[r2SCAN meta-GGA] Ba2Cu7Al12 [P-6]: Ba 5d projected DOS at the Fermi level (states/eV per Ba atom) = 0.46, Cu 3d projected DOS at the Fermi level (states/eV per Cu atom) = 0.083, Al 3p projected DOS at the Fermi level (states/eV per Al atom) = 0.31
[r2SCAN meta-GGA] Li2TaVSe4 [P-6m2]: maximum spin moment within an atomic sphere = 1.65 μ_B